Simulation summary

| Formula | Symmetry | Theory | Calculated energy band gap [eV] |
|---|---|---|---|
| Ba4CoCuO6 | C2/m | hybrid DFT (HSE06) | 2.76 |